First-principles data

We ran r2SCAN on Cu4ZnCdGe2S4Te4 (space group P1) and found that its mean bond length at the Zn site for 4-fold coordination is 2.540 Å.

We ran r2SCAN on monoclinic ordered Cd0.5Mg0.25Zn0.25S0.25Te0.75 (space group Cm) and found that its mean bond length at the Zn site for 4-fold coordination is 2.616 Å and its mean bond length at the Mg site for 4-fold coordination is 2.727 Å.

We ran r2SCAN on monoclinic ordered Zn0.25Hg0.75Se (space group Cm) and found that its mean bond length at the Zn site for 4-fold coordination is 2.499 Å and its mean bond length at the Hg site for 4-fold coordination is 2.668 Å.

We ran HSE06 on orthorhombic ordered Zn0.5Cd0.5S0.25Te0.75 (space group Cmm2) and found that its mean bond length at the Zn site for 4-fold coordination is 2.606 Å.

When orthorhombic ordered CsMg0.5Zn0.5AgS2 (space group C222) is calculated with HSE06, the mean bond length at the Zn site for 4-fold coordination is 2.396 Å.

When monoclinic ordered Mg0.5Zn0.5S (space group Cm) is calculated with HSE06, the mean bond length at the Zn site for 4-fold coordination is 2.370 Å.

When monoclinic ordered Zn0.375Cd0.625S (space group Cm) is calculated with PBEsol, the mean bond length at the Zn site for 4-fold coordination is 2.346 Å and the mean bond length at the Cd site for 4-fold coordination is 2.514 Å.

We ran PBEsol on monoclinic ordered Hg0.2Mg0.1Zn0.7Se0.2Te0.8 (space group Cm) and found that its mean bond length at the Zn site for 4-fold coordination is 2.612 Å and its mean bond length at the Mg site for 4-fold coordination is 2.670 Å.

We ran HSE06 on monoclinic ordered Mg0.25Zn0.75HfN2 (space group C2) and found that its mean bond length at the Zn site for 4-fold coordination is 2.091 Å and its mean bond length at the Mg site for 4-fold coordination is 2.099 Å.

When orthorhombic ordered Mg0.5Zn0.5Ag2SiS4 (space group Amm2) is calculated with HSE06, the mean bond length at the Zn site for 4-fold coordination is 2.401 Å.

When ZnN6 (space group C2) is calculated with r2SCAN, the mean bond length at the Zn site for 4-fold coordination is 1.996 Å.

We ran PBEsol on monoclinic ordered Cd0.2Hg0.2Mg0.1Zn0.5Se (space group Pm) and found that its mean bond length at the Zn site for 4-fold coordination is 2.479 Å and its mean bond length at the Mg site for 4-fold coordination is 2.565 Å.

When Cd4MgZnS6 (space group P1) is calculated with HSE06, the mean bond length at the Zn site for 4-fold coordination is 2.370 Å.

We ran r2SCAN on monoclinic Cd2ZnAu6Mg3Ba3 (space group C2) and found that its mean bond length at the Zn site for 4-fold coordination is 2.764 Å and its mean bond length at the Cd site for 4-fold coordination is 2.818 Å.

When monoclinic Zn2Ba3P4 (space group C2/m) is calculated with PBEsol, the mean bond length at the Zn site for 4-fold coordination is 2.497 Å.

We ran PBEsol on MgZn2HgSe2Te2 (space group Pm) and found that its mean bond length at the Zn site for 4-fold coordination is 2.570 Å and its mean bond length at the Mg site for 4-fold coordination is 2.658 Å.

We ran HSE06 on Cd4Zn2S3Te3 (space group Cm) and found that its mean bond length at the Zn site for 4-fold coordination is 2.527 Å.

When monoclinic ordered Hg0.2Mg0.4Zn0.4Se0.2Te0.8 (space group Cm) is calculated with PBEsol, the mean bond length at the Zn site for 4-fold coordination is 2.617 Å and the mean bond length at the Mg site for 4-fold coordination is 2.738 Å.

When triclinic Cd2Zn3MgS4Se2 (space group P1) is calculated with r2SCAN, the mean bond length at the Zn site for 4-fold coordination is 2.372 Å.

We ran r2SCAN on monoclinic Cd3Zn3SeSTe4 (space group Cm) and found that its mean bond length at the Zn site for 4-fold coordination is 2.569 Å.

When ZnGePAs (space group Cc) is calculated with PBEsol, the mean bond length at the Zn site for 4-fold coordination is 2.391 Å.

When monoclinic ordered Cd0.25Mg0.125Zn0.625Te (space group Cm) is calculated with HSE06, the mean bond length at the Zn site for 4-fold coordination is 2.675 Å and the mean bond length at the Mg site for 4-fold coordination is 2.774 Å.

When Zn2Hg3SeTe4 (space group C2) is calculated with r2SCAN, the mean bond length at the Zn site for 4-fold coordination is 2.612 Å and the mean bond length at the Hg site for 4-fold coordination is 2.813 Å.

We ran HSE06 on monoclinic ordered Mg0.25Zn0.75SiN2 (space group C2) and found that its mean bond length at the Zn site for 4-fold coordination is 2.056 Å and its mean bond length at the Mg site for 4-fold coordination is 2.060 Å.